Computed values

r2SCAN+rVV10 run on H/β-Si3N4(0001) (reconstructed, no other adsorbates, H coverage 18.7 nm⁻²), 1.50 nm^2 surface supercell (remark: a rebuilt layer, which a real surface needn't reach; from a provisional projection) finished: ⟨ICOHP⟩ of H–Si bonds, added H bound to 1 Si = -6.27 eV, mean H-Si bond order (ICOBI) for added H bonded to 1 Si = 0.88